{"formula": "the reaction CCC* → C2* + C* on Ru(10-15)", "xc": "rev-vdW-DF2", "transition-state C–C bond length for the bond being broken [Å]": 1.91, "ν_imag of the transition state (magnitude, slab frozen) [cm⁻¹]": 514, "total net Bader charge of the adsorbed species in the TS geometry [e]": -1.36, "ZPE difference between transition state and initial state [eV]": -0.07}
{"formula": "cyclo[CCCH2CHCCCH2CH](ads) → CCH2CHCCCH2CHC(ads) on Ir(111)", "xc": "rev-vdW-DF2", "transition-state C–C bond length for the bond being broken [Å]": 1.98, "ν_imag of the transition state (magnitude, slab frozen) [cm⁻¹]": 554, "total net Bader charge of the adsorbed species in the TS geometry [e]": -0.76, "ZPE difference between transition state and initial state [eV]": -0.08}
{"formula": "CCC* dissociation into C2* and C* on Rh(211)", "xc": "rev-vdW-DF2", "transition-state C–C bond length for the bond being broken [Å]": 1.85, "ν_imag of the transition state (magnitude, slab frozen) [cm⁻¹]": 407, "total net Bader charge of the adsorbed species in the TS geometry [e]": -1.00, "ZPE difference between transition state and initial state [eV]": -0.05}